Computed values

AuBiF4 [I41/amd] | GGA-PBEsol | formation energy: -1.6 eV per atom
Ta2W4Nb [R-3m] | GGA-PBEsol | formation energy: -0.1 eV per atom
laitakarite (Bi₄Se₃) [R3̄m] | optB86b-vdW (remark: doubtful: it includes the strain energy of another functional's geometry) | formation energy: -0.3 eV per atom
TiHf₂Zr₃Ge₂Si [Amm2] | r²SCAN | formation energy: -0.8 eV per atom